Computed values

A substitutional Co atom in Si (charge -1, spin 1, about Cs symmetry, nucleus: Si with 4 Si at 2.34 to 2.36 Å, 3.9 Å from the atom with the most spin) was studied in DD-PBE0 on HSE06 geometries, where its net spin within the atom's Voronoi cell equals 0.024 electrons.
Within PBEsol on HSE06 geometries, interstitial Ta in β-Si3N4 (P63/m) (charge +2, spin 3/2, about S6 symmetry, nucleus: Ta with 6 N at 2.37 Å, part of the defect and with the most spin) is found to have a net spin within the atom's Voronoi cell of 2.119 electrons.
F in an interstitial position neighboring F in an interstitial position in alpha-quartz SiO2 (P3221, #154) (charge -1, spin 1/2, about C1 symmetry, nucleus: Si with 4 O at 1.60 to 1.66 Å, 1.66 Å from the atom with the most spin) was studied in r²SCAN on HSE06 geometries (remark: this charge is never the stable one; HSE06, which gave the structure, may spread the hole too far), where its net spin within the atom's Voronoi cell equals -0.002 electrons.
W on Hf's site in monoclinic HfO2 (P21/c) (charge -1, spin 3/2, about C1 symmetry, nucleus: Hf with 7 O at 2.05 to 2.26 Å, 3.37 Å from the atom with the most spin) was studied in PBEsol on HSE06 geometries, where its net spin within the atom's Voronoi cell equals 0.012 electrons.
H in an interstitial position neighboring C on the Si site in 4H-SiC (P63mc, #186) (4H polytype, charge 0, spin 1/2, on the hexagonal site of Si, about Cs symmetry, nucleus: Si with 4 C at 1.88 to 2.00 Å, 3.19 Å from the atom with the most spin) was studied in DD-PBE0 on HSE06 geometries, where its net spin within the atom's Voronoi cell equals 0.038 electrons.